DFT results

crystal  case  functional  remark  ¹⁷O NMR quadrupolar coupling parameter C_Q [MHz]
a-InGaZnO (In:Ga:Zn = 1:1:2)  O atom (bonded to 1 In and 2 Zn; to 2 In and 2 Zn without the defect; 3.66 Å from the defect) at an O vacancy (charge +2; the missing O was bonded to 2 In and 2 Zn; nearest metals Zn at 2.3 Å, In at 2.3 Å, In at 2.4 Å, Zn at 2.9 Å and Zn at 3.2 Å)  HSE06 on r2SCAN geometries  such values missed their lab check; a learned potential made the glass; includes a lasting rearrangement of the glass  -2.99